DD-PBE0 on HSE06 geometries predicts that a tantalum–hydrogen defect pair ($\mathrm{Ta_{Hf}}$–$\mathrm{H_{i}}$) in ferroelectric orthorhombic HfO$_2$ (charge -3, spin 1/2, about C1 symmetry, nucleus: Hf with 7 O at 2.06 to 2.19 Å, 3.48 Å from the atom with the most spin) (remark: hardly checked against measurements for such a metal; the electron may be partly the host's own; the isotropic part lacks core polarization) has a ¹⁷⁷Hf Fermi contact hyperfine interaction of 14.2 MHz and a ¹⁷⁷Hf anisotropic hyperfine parameter b (A∥ = a + 2b) of -0.42 MHz.